GGA-PBEsol run on Mg2Sn4BiAs3 in #8 (remark: doubtful: the cell and its end members may not have kept one structure) finished: energy of mixing from MgSn2As2 and MgSn2Bi2 in the Cmc21 structure = 21.45 meV/atom